Crystal	System	Theory	Remark	Result
addition WO2Cl2(g) + N2H4(g) → WO(NH2NH)(OH)Cl2(g)	-	PW6B95-D3(BJ)//ωB97X-D3(BJ)	not checked against measurements	ΔH of reaction at 298 K -65.2 kJ/mol
gas-phase ligand-exchange reaction Hf(CH3O)4 + BH3 → HfH(CH3O)3 + BH2OCH3	-	ωB97M-V//ωB97X-D3(BJ)	not checked against measurements	ΔH of reaction at 298 K 1.1 kJ/mol; reaction free energy ΔG at 100 °C and 1 bar -6.9 kJ/mol; reaction free energy ΔG at 200 °C and 1 bar -10.5 kJ/mol; reaction free energy ΔG at 300 °C and 1 bar -14.2 kJ/mol; reaction free energy ΔG at 400 °C and 1 bar -18.2 kJ/mol
gas-phase reaction SiI3CH2CHCH2 → CH2CHCH2I + SiI2	-	CCSD(T)//PBE0-D3(BJ)	not checked against measurements	molar reaction enthalpy at 298 K 261.5 kJ/mol
gas-phase reaction AlCl2(NiPr2) → AlCl2(NHiPr) + propene	-	ωB97M(2)//PBE0-D3(BJ)	not checked against measurements	enthalpy change of the reaction at 298 K 63.2 kJ/mol
gas-phase reaction W(NtBu)2(NMe2)2 + H2 → W(NtBu)2H(NMe2) + HNMe2	-	ωB97M-V//PBE0-D3(BJ)	not checked against measurements	enthalpy change of the reaction at 298 K 48.7 kJ/mol; Gibbs free energy change of the reaction at 298 K and 1 bar 33 kJ/mol; Gibbs free energy change of the reaction at 500 K and 1 bar 21 kJ/mol; Gibbs free energy change of the reaction at 700 K and 1 bar 10 kJ/mol
gas-phase oxidative-addition pathway from Rh(CH2CHCH2)(CO) + HI to RhH(CH2CHCH2)I(CO)	-	PW6B95-D3(BJ)//ωB97X-D3(BJ)	the same calculation in ωB97M-V missed its lab check on transition metals' reaction enthalpies	ΔH of reaction at 298 K -138.7 kJ/mol
the gas-phase reaction cyclo[C(CHCH2)CHCHCHCHCH] → cyclo[C(CCH2)CHCHCHCHCH] + H	-	ωB97M(2)//PBE0-D3(BJ)	-	molar reaction enthalpy at 298 K 433.6 kJ/mol
gas-phase reaction Ru(C2H5)Cp(CO)2 + cyclo[CH2SiH2CH2SiH2] → Ru(CH2SiH2CH2SiH2CH2CH3)Cp(CO)2	second reactant: a molecular model of a carbosilane ring of two Si; surface modeled: a low-k organosilicate	PBE0-D3(BJ)//ωB97X-D3(BJ)	not checked against measurements	ΔH of reaction at 298 K -87.9 kJ/mol
gas-phase reaction CoI2 → Co + I2	-	r²SCAN+rVV10//PBE0-D3(BJ)	not checked against measurements; spin-orbit coupling is treated only roughly	molar reaction enthalpy at 298 K 424.6 kJ/mol
the gas-phase reaction Al(CH3CH(CH3)O)(N(CH3)2)2 → Al(N(CH3)2)2(CH3CHO) + CH3	-	r²SCAN+rVV10//PBE0-D3(BJ)	not checked against measurements	molar reaction enthalpy at 298 K 320.8 kJ/mol
gas-phase reaction PH3 + NH3 → PH2(NH2) + H2	-	ωB97M(2)//PBE0-D3(BJ)	not checked against measurements	enthalpy change of the reaction at 298 K 40.0 kJ/mol
gas-phase reaction CH3CHCHCCH → CH2CHCHCCH + H	-	PBE0-D3(BJ)	-	molar reaction enthalpy at 298 K 329.9 kJ/mol; molar reaction entropy at 298 K, 1 bar 114 J/(mol K)
gas-phase reaction Al(CH2CHCH2)(C2H5)2 → Al(CH2CHCH2)(C2H5) + C2H5	-	PBE0-D3(BJ)	not checked against measurements	molar reaction enthalpy at 298 K 289.7 kJ/mol; molar reaction entropy at 298 K, 1 bar 182 J/(mol K)
the gas-phase oxidative addition W(CO)5 + SiH2Cl2 → WH(SiHCl2)(CO)5	-	r²SCAN-D4//ωB97X-D3(BJ)	the same calculation in ωB97M-V missed its lab check on transition metals' reaction enthalpies; the bond is only partly broken in the product	ΔH of reaction at 298 K -85.2 kJ/mol
the gas-phase reaction HfCp2Cl2 + Si(OH)(CH3)(OSiH3)2 → Hf(OSi(CH3)(OSiH3)2)CpCl2 + CpH	second reactant: a molecular model of a silanol beside a methyl; surface modeled: a low-k organosilicate	PBE0-D3(BJ)//ωB97X-D3(BJ)	not checked against measurements	ΔH of reaction at 298 K -23.9 kJ/mol
gas-phase reaction Ni(EtCp)2 → Ni(cyclo[C(CH2)CHCHCHCH])(EtCp) + CH3	-	ωB97M-V//PBE0-D3(BJ)	not checked against measurements	molar reaction enthalpy at 298 K 304.5 kJ/mol
gas-phase ligand exchange Al(CH3CH(CH3)O)(CH3)2 + SiH2Cl2 → Al(CH3)2Cl + SiH2ClOCH(CH3)2	-	CCSD(T)//ωB97X-D3(BJ)	not checked against measurements	ΔH of reaction at 298 K -45.2 kJ/mol
gas-phase reaction GaMe2(NHiPr) → GaHMe2 + HN=CMe2	-	CCSD(T)//PBE0-D3(BJ)	not checked against measurements	enthalpy change of the reaction at 298 K 134.0 kJ/mol
gas-phase ligand exchange SiH3N(CH3)2 + AlH3 → SiH4 + AlH2(N(CH3)2)	-	r²SCAN-D4//ωB97X-D3(BJ)	not checked against measurements	ΔH of reaction at 298 K -60.7 kJ/mol
gas-phase reaction ZrMe4 + NH3 → ZrMe3(NH2) + CH4	-	r²SCAN-D4//PBE0-D3(BJ)	not checked against measurements	enthalpy change of the reaction at 298 K -113.7 kJ/mol
the gas-phase reaction AsCl3 + H2O → AsCl2(OH) + HCl	-	CCSD(T)//PBE0-D3(BJ)	not checked against measurements	enthalpy change of the reaction at 298 K 13.7 kJ/mol
gas-phase reaction Al(CH3CH(CH2)CH3)2F → Al(CH3CH(CH2)CH3)(CH3)F + CH3CHCH2	-	r²SCAN+rVV10//PBE0-D3(BJ)	not checked against measurements	molar reaction enthalpy at 298 K 79.7 kJ/mol
gas-phase reaction Al(vinyl)3 → AlH(vinyl)2 + C2H2	-	CCSD(T)//PBE0-D3(BJ)	not checked against measurements	enthalpy change of the reaction at 298 K 175.9 kJ/mol
gas-phase reaction (CH3)3CNH2 → CH3C(CH3)CH3 + NH2	-	rev-vdW-DF2//PBE0-D3(BJ)	not checked against measurements	molar reaction enthalpy at 298 K 346.3 kJ/mol
addition MoOF4(g) + H2(g) → MoH(OH)F4(g)	-	ωB97M-V//ωB97X-D3(BJ)	not checked against measurements	ΔH of reaction at 298 K 120.2 kJ/mol; reaction free energy ΔG at 100 °C and 1 bar 159.9 kJ/mol; reaction free energy ΔG at 200 °C and 1 bar 171.0 kJ/mol; reaction free energy ΔG at 300 °C and 1 bar 182.3 kJ/mol; reaction free energy ΔG at 400 °C and 1 bar 193.7 kJ/mol
gas-phase reaction MoO2Br2 → MoOBr2 + O	-	ωB97M-V//PBE0-D3(BJ)	not checked against measurements; unsure, as CCSD(T) disagrees	molar reaction enthalpy at 298 K 557.5 kJ/mol
gas-phase reaction SbH3 + H2O → SbH2(OH) + H2	-	ωB97M-V//PBE0-D3(BJ)	not checked against measurements	enthalpy change of the reaction at 298 K 18.3 kJ/mol; Gibbs free energy change of the reaction at 298 K and 1 bar 23 kJ/mol; Gibbs free energy change of the reaction at 500 K and 1 bar 26 kJ/mol; Gibbs free energy change of the reaction at 700 K and 1 bar 27 kJ/mol
gas-phase reaction Al(CH3CH(CH2)CH3)2Br → Al(CH3CH(CH2)CH3)2 + Br	-	PBE0-D3(BJ)	not checked against measurements	molar reaction enthalpy at 298 K 436.3 kJ/mol; molar reaction entropy at 298 K, 1 bar 131 J/(mol K)
gas-phase reaction POF3 → PF3 + O	-	ωB97M(2)//PBE0-D3(BJ)	not checked against measurements	molar reaction enthalpy at 298 K 536.5 kJ/mol
gas-phase reaction Zr(CH3O)(MeCp)2(CH3) → Zr(cyclo[C(CH2)CHCHCHCH])(MeCp)(CH3) + CH3OH	-	PBE0-D3(BJ)	not checked against measurements	molar reaction enthalpy at 298 K 219.3 kJ/mol; molar reaction entropy at 298 K, 1 bar 157 J/(mol K)
gas-phase reaction GaH2(NHMe) → GaH3 + HN=CH2	-	CCSD(T)//PBE0-D3(BJ)	not checked against measurements	enthalpy change of the reaction at 298 K 159.3 kJ/mol
gas-phase reaction SiF2 → SiF + F	-	RPBE//PBE0-D3(BJ)	-	molar reaction enthalpy at 298 K 615.6 kJ/mol